{"formula": "Y5ZnBi2", "sg": "Pnma, orthorhombic", "xc": "r2SCAN+rVV10", "magnitude of the Bi quadrupole coupling constant [MHz]": 103, "highest Bi NQR frequency [MHz]": 16.2}
{"formula": "K2Hf2O5", "sg": "Pnna, orthorhombic", "xc": "r2SCAN meta-GGA", "r2SCAN-calculated gap in the absence of spin-orbit effects [eV]": 5.03}
{"formula": "Rb3MgMn2F9", "sg": "P-3m1, trigonal", "xc": "HSE06 hybrid DFT", "calculated smallest direct gap [eV]": 5.92}
{"formula": "C11H14N2O5", "sg": "P21, monoclinic", "xc": "r2SCAN + spin-orbit coupling", "spin splitting ΔEVB [meV]": 0.00, "conduction-band spin splitting Δc [meV]": 0.00}
{"formula": "Ti2TaGaC2", "sg": "P63/mmc, hexagonal", "xc": "r2SCAN meta-GGA", "remark": "metallic, and in good metals electrons carry most of the heat", "K/G": 1.42, "longitudinal sound velocity [km/s]": 6.68, "vt [km/s]": 4.02, "mean sound velocity vm [km/s]": 4.45, "Debye temperature TD [K]": 567, "amorphous limit of the lattice thermal conductivity [W/m·K]": 1.5}
{"formula": "Ca2Rh5Ga2Si", "sg": "P4/mbm, tetragonal", "xc": "r2SCAN meta-GGA", "average Bader charge of Ca [e]": 1.33, "average Bader charge of Rh [e]": -0.76, "average Bader charge of Ga [e]": 0.28, "average Bader charge of Si [e]": 0.60}
{"formula": "Rb2ThMo3O12", "sg": "C2/c, monoclinic", "xc": "r2SCAN meta-GGA", "⟨V_Bader⟩(Rb) [Å³]": 25.9, "⟨V_Bader⟩(Th) [Å³]": 17.1, "⟨V_Bader⟩(Mo) [Å³]": 10.3, "⟨V_Bader⟩(O) [Å³]": 16.4}
{"formula": "Fe4Pt5Cu", "sg": "P4/mmm, tetragonal", "xc": "r2SCAN meta-GGA", "ωp [eV]": 6.53, "square root of the mean-square Fermi velocity [×10⁵ m/s]": 6.16, "resistivity–mean free path product (ρλ) [×10⁻¹⁶ Ω m²]": 8.46, "minimum plasma frequency [eV]": 5.58, "max. plasma freq. [eV]": 6.96, "resistivity–mean free path product along the best axis [×10⁻¹⁶ Ω m²]": 6.85}
{"formula": "K2AuBr2Cl2", "sg": "Fmmm", "xc": "HSE06 hybrid DFT", "calculated smallest direct gap [eV]": 1.57, "calculated band gap with SOC [eV]": 1.31}
{"formula": "LaThN2", "sg": "R-3m", "xc": "r2SCAN meta-GGA", "number of electrons in occupied 5f states per Th atom": 0.6, "mean energy of the filled thorium 5f states measured from the Fermi level [eV]": -2.61, "number of electrons in occupied 2p states per N atom": 3.9, "mean energy of the filled nitrogen 2p states measured from the Fermi level [eV]": -3.09}
{"formula": "Ti3C2P", "sg": "P63/mmc, hexagonal", "xc": "r2SCAN meta-GGA", "ε2^inter(3 eV)": 14, "ε2^inter(5 eV)": 11}
{"formula": "iron borate", "sg": "P21/c, monoclinic", "xc": "r2SCAN+U", "average spin moment per Fe atom including induced moments [μ_B]": 5}
{"formula": "InSbSe3", "sg": "Cmc21, orthorhombic", "xc": "r2SCAN+rVV10", "me* along a [mₑ]": 0.24, "electron effective mass along the c axis [mₑ]": 0.39, "electron effective mass along b [mₑ]": 0.46}
{"formula": "perovskite dysprosium orthogallate", "xc": "r2SCAN shifted to the HSE06 gap", "na(589 nm)": 2.01, "n (E ∥ b, λ = 589 nm)": 1.98, "refractive index along the c axis at 589 nm": 2.02}
{"formula": "Y3Mg4Au4", "sg": "Immm, orthorhombic", "xc": "r2SCAN meta-GGA", "calculated band gap [eV]": 0.00}
{"formula": "Y4SnAsSe2", "sg": "P2/m, monoclinic", "xc": "r2SCAN+rVV10", "mean energy of the filled arsenic 4s states measured from the Fermi level [eV]": -11.26, "number of electrons in occupied 4p states per As atom": 4.0, "mean energy of the filled arsenic 4p states measured from the Fermi level [eV]": -3.15, "number of electrons in occupied 4p states per Se atom": 4.7, "mean energy of the filled selenium 4p states measured from the Fermi level [eV]": -4.77}